Simulation summary

## Na2PdP2 (Cmcm)
TASK results
theoretical difference between the minimum direct gap and the fundamental gap with the TASK functional: 0.21 eV

## Tb3Al (R-3m)
DFT (r2SCAN) results
rigidity modulus: 34 GPa
elastic modulus (E): 83 GPa

## K3MoO4 (P21/c), temperature: 300, mass of: K, mass: 85.5
Boltzmann equation in r2SCAN+U, with K's mass set to 85.5 results
remark: without scattering by spins
κ_lat,b(300 K) from r²SCAN+U BTE calculations with the mass of one atomic species changed: 0.72 W/(m·K)
lattice thermal conductivity along the c axis at 300 K (BTE, r2SCAN+U, one element's mass altered): 0.54 W/(m·K)

## GaTeBr (Pnnm)
HSE06+D3 results
cell volume per atom: 29.6 A^3/atom

## Zr3Os2AuSb3 (132) surface (Imm2)
DFT-PBEsol results
remark: may be polar
E_surf: 1.70 J m-2

## Tm4B6O15 (C2/c)
DFT (r2SCAN) results
smallest zone-centre mode Grüneisen parameter γ_i (ω > 50 cm⁻¹): 0.35
mode Grüneisen parameter of the highest-frequency zone-center phonon: 0.59
slope of wavenumber versus pressure for the highest mode at the Brillouin zone centre: 4.16 cm⁻¹ per GPa
highest Γ-point phonon frequency without LO–TO splitting: 1215 1/cm
pressure coefficient of the highest-frequency Raman-active mode: 3.61 cm⁻¹ per GPa
bulk modulus under hydrostatic pressure: 172 GPa

## MgZrH4 (R-3m)
DFT (r2SCAN) results
theoretical VBM–CBM gap: 0.00 eV

## L12 VRh3 (211) surface
DFT (r2SCAN) results
E_surf: 2.77 J m-2

## inverse Heusler Fe2CoSi (F-43m)
DFT (r2SCAN) results
theoretical VBM–CBM gap: 0.00 eV

## Nb5Ni4P4 (I4/m)
r2SCAN+rVV10 results
total magnetic moment per atom: 0.00 μ_B/atom

## LiPtAl2 (110) surface (Fm-3m)
DFT-PBEsol results
E_vac − E_F: 3.87 eV

## Pb4Hf3TiO12 (Pc)
hybrid DFT (HSE06) results
theoretical VBM–CBM gap: 3.89 eV

## SrTe3O8 (P42/m)
DFT (r2SCAN) results
static ε_r: 22.1

## BSe (P63/mmc)
HSE06+D3 results
cell volume per atom: 15.4 A^3/atom

## HfO2 (P42/nmc)
Boltzmann equation in the hybrid HSE06 results
fractional contribution of the wave-like channel to κ_ph at T = 300 K (BTE, HSE06 force constants): 11.00 %
lattice thermal conductivity anisotropy ratio κ_max/κ_min at 300 K (BTE, HSE06): 1.15
lattice thermal conductivity along the least conductive direction at 300 K (BTE, HSE06): 3.76 W/(m·K)
average phonon broadening relative to mode frequency at 300 K from the BTE with the HSE06 hybrid functional: 7.00 %
κ_l,avg (HSE06, T = 300 K): 4.13 W/(m·K)
expt.: HfO2 (monoclinic, P21/c): thermal conductivity = 1.14 W/(m K)

## pyrite-type SnN2
DFT (r2SCAN) results
TD-DFT optical penetration depth δ_p at λ = 30.4 nm: 14.4 nm
TD-DFT optical penetration depth δ_p at λ = 58.4 nm: 10.1 nm
R(30.4 nm) from TDDFT: 1.06 %
R(58.4 nm) from TDDFT: 16.1 %